formula; system; theory; remark; result
InGaZnO₄ quenched into the amorphous state at 3 K ps⁻¹; O atom (bonded to 3 In and 1 Ga at 1.88 to 2.31 Å), defect-free, quenched sample 2; r²SCAN with semicore states; "such values missed their lab check; a learned potential made the glass"; ¹⁷O QCC (C_Q) -2.92 MHz
AlCl₃ adsorbed on low-cristobalite SiO₂(101) with a surface NH₂ density of 4.9 nm⁻²; coverage 0.61 per nm², intact; HSE06-D3//r²SCAN+rVV10; "not checked against measurements; the surface is metastable, as it has a lower form"; ΔE_ads relative to ½ Al₂Cl₆(g) -1.73 eV